Simulation summary

| crystal | space group | system | theory | remark | formation energy E_f [eV] |
|---|---|---|---|---|---|
| MgZn5Se2Te4 | No. 156 | neutral Va_{Se} defect (site 2 of 2), 36-atom simulation cell, with respect to the elemental phases | PET-OMat-S (machine-learned potential) | - | 2.99 |
| YTlSeTe | No. 160 | neutral Va_{Y} defect, 28-atom simulation cell, with respect to the elemental phases | PBEsol | - | 6.26 |
| Ga4B2As5Sb | P3m1 | neutral As vacancy (site 1 of 5), 36-atom cell, from the pure elements | r2SCAN+rVV10 | doubtful: it includes the strain energy of another functional's geometry | 3.93 |
| SnClBr | Pnma | neutral Sn vacancy, 24-atom cell, from the pure elements | MACE-MPA-0 (machine-learned potential) | doubtful: it includes the strain energy of another functional's geometry | 2.38 |
| Ge9Si5 | No. 8 | neutral Si_{Ge} defect (site 8 of 9), in the silicon-rich limit, using a cell of 42 atoms | PET-OMat-S (machine-learned potential) | - | 0.05 |
| Ga3AlNAs3 | Pmm2 | neutral O interstitial, 32-atom cell, from the pure elements | r2SCAN | - | -2.16 |
| V2W | No. 227 | neutral Va_{W} defect, in the tungsten-rich limit, using a cell of 24 atoms | HSE06 | doubtful: it includes the strain energy of another functional's geometry | 6.55 |
| Y2FeZnC | No. 123 | neutral Y_{Zn} defect, 30-atom simulation cell, with respect to the elemental phases | BLYP | doubtful: it includes the strain energy of another functional's geometry | 2.81 |
| CsNa2P | No. 59 | neutral Va_{P} defect, 32-atom simulation cell, with respect to the elemental phases | HSE06 | doubtful: it includes the strain energy of another functional's geometry | 2.70 |
| Hf3S5Te | No. 157 | neutral Te_{S} defect (site 1 of 2), 27-atom simulation cell, with respect to the elemental phases | rVV10 | - | 1.58 |
| Al7P3As4 | R3m | neutral Al-on-As antisite (site 2 of 4), 56-atom cell, from the pure elements | LDA | doubtful: it includes the strain energy of another functional's geometry | 3.32 |
| YCu4Ga8 | C2/m | neutral Ga-on-Cu antisite, 26-atom cell, from the pure elements | r2SCAN | - | 1.17 |
| Cs4Au2AsBi | No. 38 | neutral Li_{i} defect, 32-atom simulation cell, with respect to the elemental phases | r2SCAN | doubtful | 1.03 |
| Sc2Pt2In | No. 127 | neutral In_{Sc} defect, 30-atom simulation cell, with respect to the elemental phases | r2SCAN | - | 1.71 |
| Ca2La2Ru | P4/mmm | neutral Ca vacancy (12-fold site), 30-atom cell, from the pure elements | r2SCAN+SOC | doubtful: it includes the strain energy of another functional's geometry | 0.87 |
| Ag7Cu | I4/mmm | neutral O interstitial, 32-atom cell, Ag-rich | PBEsol | doubtful | 0.26 |
| YPt3Ga4 | P4/mmm | neutral Y vacancy, 32-atom cell, from the pure elements | r2SCAN | - | 4.28 |
| Fe3PtNi4 | No. 139 | neutral Va_{Ni} defect, 32-atom simulation cell, with respect to the elemental phases | r2SCAN | - | 1.76 |
| ZrPtS3Se | No. 156 | neutral Zr_{Pt} defect, 24-atom simulation cell, with respect to the elemental phases | r2SCAN+D3(BJ) | - | -2.86 |
| Ga3P2As | No. 186 | neutral Va_{P} defect (site 1 of 2), 36-atom simulation cell, with respect to the elemental phases | r2SCAN | - | 3.87 |
| BaRuPtO6 | P312 | neutral Cu interstitial, 27-atom cell, from the pure elements | HSE06 | doubtful: it includes the strain energy of another functional's geometry | -2.22 |
| TaRuCoZn | No. 216 | neutral Ta_{Co} defect, 32-atom simulation cell, with respect to the elemental phases | BLYP | doubtful: it includes the strain energy of another functional's geometry | 2.76 |
| Pb2SnSeTe2 | P3m1 | neutral Se-on-Te antisite (next to 3 Pb and 3 Sn), 24-atom cell, from the pure elements | HSE06 | doubtful: it includes the strain energy of another functional's geometry | -0.20 |
| ordered Hg0.4Zn0.6S0.6Se0.4 | No. 160 | neutral Se_{S} defect (site 1 of 3), 40-atom simulation cell, with respect to the elemental phases | r2SCAN+D3(BJ) | - | 0.22 |